{"compound": "tetragonal barium peroxide", "space_group": "I4/mmm", "method": "r²SCAN", "crystallographic density D_x [g cm⁻³]": 5.65, "energy relative to competing phases [meV atom⁻¹]": -208, "crystal binding energy relative to isolated atoms [eV per atom]": 4.66, "observed": "density = 5.43 g/cm³ (tetragonal)"}
{"compound": "ScHf2N3", "space_group": "P-3m1", "method": "r²SCAN", "crystallographic density D_x [g cm⁻³]": 10.69, "energy relative to competing phases [meV atom⁻¹]": 11, "crystal binding energy relative to isolated atoms [eV per atom]": 7.26, "DOS at E_F [per eV per atom]": 0.24}
{"compound": "CdCN2", "space_group": "R-3m", "method": "r²SCAN+D4", "crystallographic density D_x [g cm⁻³]": 4.85, "energy relative to competing phases [meV atom⁻¹]": -31}
{"compound": "sodium hexafluorohafnate", "space_group": "P-62m", "method": "r²SCAN", "crystallographic density D_x [g cm⁻³]": 5.68, "energy relative to competing phases [meV atom⁻¹]": 24, "crystal binding energy relative to isolated atoms [eV per atom]": 5.18}
{"compound": "CuGaSi2As4", "space_group": "I-4", "method": "r²SCAN", "crystallographic density D_x [g cm⁻³]": 4.83, "crystal binding energy relative to isolated atoms [eV per atom]": 3.65}
{"compound": "BeAl2SnP4", "space_group": "I-4", "method": "r²SCAN", "crystallographic density D_x [g cm⁻³]": 3.13, "energy relative to competing phases [meV atom⁻¹]": 9, "crystal binding energy relative to isolated atoms [eV per atom]": 3.99}
{"compound": "MgO", "space_group": "Fm-3m", "method": "r²SCAN", "crystallographic density D_x [g cm⁻³]": 3.60, "energy relative to competing phases [meV atom⁻¹]": -1570, "crystal binding energy relative to isolated atoms [eV per atom]": 5.25, "observed": "density = 3583 kg/m³ (periclase), cohesive energy = 5.15 eV per atom"}
{"compound": "cadmium perrhenate", "space_group": "P-3m1", "method": "optB86b-vdW", "crystallographic density D_x [g cm⁻³]": 5.85, "energy relative to competing phases [meV atom⁻¹]": -107, "observed": "CdRe2O8 (phase not stated): density = 5.99 g/cm³"}
{"compound": "Na3SnCl7", "space_group": "Cm", "method": "r²SCAN+rVV10", "crystallographic density D_x [g cm⁻³]": 2.31, "energy relative to competing phases [meV atom⁻¹]": 73, "crystal binding energy relative to isolated atoms [eV per atom]": 3.14}
{"compound": "SrBi4Si3O13", "space_group": "P63", "method": "r²SCAN", "crystallographic density D_x [g cm⁻³]": 6.90, "energy relative to competing phases [meV atom⁻¹]": 7, "crystal binding energy relative to isolated atoms [eV per atom]": 5.24}
{"compound": "Rh2Zn", "space_group": "R-3m", "method": "rev-vdW-DF2", "crystallographic density D_x [g cm⁻³]": 10.89, "DOS at E_F [per eV per atom]": 1.15}
{"compound": "TbCu4Au", "space_group": "F-43m", "method": "r²SCAN", "crystallographic density D_x [g cm⁻³]": 11.50, "energy relative to competing phases [meV atom⁻¹]": -17, "DOS at E_F [per eV per atom]": 0.53}
{"compound": "CoMnIn2O6", "space_group": "R3", "method": "r²SCAN+U", "crystallographic density D_x [g cm⁻³]": 6.59}
{"compound": "Sc2TcRu", "space_group": "Fm-3m", "method": "r²SCAN", "crystallographic density D_x [g cm⁻³]": 7.23, "energy relative to competing phases [meV atom⁻¹]": 210, "crystal binding energy relative to isolated atoms [eV per atom]": 5.42, "DOS at E_F [per eV per atom]": 1.16}
{"compound": "Fe5Co3", "space_group": "Im-3m", "method": "r²SCAN", "crystallographic density D_x [g cm⁻³]": 8.30, "energy relative to competing phases [meV atom⁻¹]": -1, "crystal binding energy relative to isolated atoms [eV per atom]": 4.87, "DOS at E_F [per eV per atom]": 0.24}
{"compound": "MgVSiO4", "space_group": "Imma", "method": "r²SCAN+U", "crystallographic density D_x [g cm⁻³]": 4.00, "energy relative to competing phases [meV atom⁻¹]": 32}
{"compound": "Ca2AgNi2(AsO4)3", "space_group": "C2/c", "method": "r²SCAN+U", "crystallographic density D_x [g cm⁻³]": 4.83, "energy relative to competing phases [meV atom⁻¹]": -6}
{"compound": "PtTe", "space_group": "R-3m", "method": "r²SCAN", "crystallographic density D_x [g cm⁻³]": 10.81, "energy relative to competing phases [meV atom⁻¹]": 149, "DOS at E_F [per eV per atom]": 0.51}
{"compound": "eta-Hf3N2", "space_group": "R-3m", "method": "r²SCAN", "crystallographic density D_x [g cm⁻³]": 13.50, "energy relative to competing phases [meV atom⁻¹]": -28, "crystal binding energy relative to isolated atoms [eV per atom]": 7.34, "DOS at E_F [per eV per atom]": 0.25}
{"compound": "In3Ga3As2P4", "space_group": "I-42d", "method": "r²SCAN", "crystallographic density D_x [g cm⁻³]": 4.84, "energy relative to competing phases [meV atom⁻¹]": 31, "crystal binding energy relative to isolated atoms [eV per atom]": 3.34}
{"compound": "HfSnO3", "space_group": "R3m", "method": "r²SCAN+rVV10", "crystallographic density D_x [g cm⁻³]": 8.07, "energy relative to competing phases [meV atom⁻¹]": 149, "crystal binding energy relative to isolated atoms [eV per atom]": 6.50}
{"compound": "ZrAlSi", "space_group": "Cmcm", "method": "r²SCAN", "crystallographic density D_x [g cm⁻³]": 4.62, "energy relative to competing phases [meV atom⁻¹]": 105, "DOS at E_F [per eV per atom]": 0.42}
{"compound": "TlCu3In6SiTe13", "space_group": "P1", "method": "r²SCAN+rVV10", "crystallographic density D_x [g cm⁻³]": 5.85, "crystal binding energy relative to isolated atoms [eV per atom]": 3.15}
{"compound": "scandium monosulfide", "space_group": "P6_3/mmc", "method": "r²SCAN", "crystallographic density D_x [g cm⁻³]": 3.55, "energy relative to competing phases [meV atom⁻¹]": 60, "crystal binding energy relative to isolated atoms [eV per atom]": 5.55, "DOS at E_F [per eV per atom]": 0.54, "observed": "ScS (Fm-3m): density = 3.59 g/cm³ (pycnometry)"}
{"compound": "CsRbHfO3", "space_group": "C2/c", "method": "r²SCAN", "crystallographic density D_x [g cm⁻³]": 5.80, "energy relative to competing phases [meV atom⁻¹]": 19, "crystal binding energy relative to isolated atoms [eV per atom]": 5.40}
{"compound": "Mg4RhZn", "space_group": "I422", "method": "r²SCAN-L", "crystallographic density D_x [g cm⁻³]": 4.00}
{"compound": "chalcopyrite silver aluminum disulfide", "space_group": "I-42d", "method": "r²SCAN", "crystallographic density D_x [g cm⁻³]": 3.89, "energy relative to competing phases [meV atom⁻¹]": -79, "crystal binding energy relative to isolated atoms [eV per atom]": 4.01, "observed": "density = 3.93 g/cm³ (chalcopyrite, 298 K)"}
{"compound": "CaDyTiNbO4N2", "space_group": "P2_1", "method": "r²SCAN", "crystallographic density D_x [g cm⁻³]": 6.09, "energy relative to competing phases [meV atom⁻¹]": 34}
{"compound": "LaCoTeO6", "space_group": "P312", "method": "r²SCAN", "crystallographic density D_x [g cm⁻³]": 6.01, "energy relative to competing phases [meV atom⁻¹]": -56, "crystal binding energy relative to isolated atoms [eV per atom]": 5.13}
{"compound": "alpha-molybdic oxide", "space_group": "Pnma", "method": "r²SCAN+D4", "crystallographic density D_x [g cm⁻³]": 4.76, "energy relative to competing phases [meV atom⁻¹]": 26, "observed": "density = 4.7 g/cm³ (given as relative density)"}
{"compound": "Mg4RhCu6P6", "space_group": "Im-3m", "method": "PBEsol", "crystallographic density D_x [g cm⁻³]": 5.46, "energy relative to competing phases [meV atom⁻¹]": 82, "DOS at E_F [per eV per atom]": 0.30}
{"compound": "BaTiNb2N4", "space_group": "P4/nmm", "method": "r²SCAN", "crystallographic density D_x [g cm⁻³]": 6.29, "energy relative to competing phases [meV atom⁻¹]": 177, "crystal binding energy relative to isolated atoms [eV per atom]": 6.11, "DOS at E_F [per eV per atom]": 0.36}